1. CuPt-ordered AlInP2 (space group R3m): r2SCAN (remark: doubtful: it includes the strain energy of another functional's geometry) energy of formation -0.53 eV per atom
2. CoNiSe2 (space group P-3m1), -1% biaxial strain in the (0001) plane: PBE volume 15.1 Å³ per atom
3. AlB2-type VB2 (space group P6/mmm), -1% biaxial strain in the (0001) plane: LDA calculated band gap 0.00 eV [experiment: unstrained VB2 (P6/mmm): band gap = 0 eV (a metal, no gap)]
4. cubic perovskite CaRbF3: PBEsol (remark: doubtful: two programs disagree under PBEsol) static permittivity 19.3
5. Ge2HfN4 (space group Cc), +1.5% isotropic strain within the (100) plane: LDA calculated band gap 1.39 eV
6. AlGa2P3 (space group Imm2): vdW-DF-C09 lowest optical phonon at the zone centre (negative if imaginary) 97.35 cm⁻¹
7. Al2AsSb (space group Cm), Cm atomic arrangement with 61% mixed pairs: PBE+D3 calculated band gap 0.87 eV
8. Zn2MgS3 (space group Cc): r2SCAN volume 20.5 Å³ per atom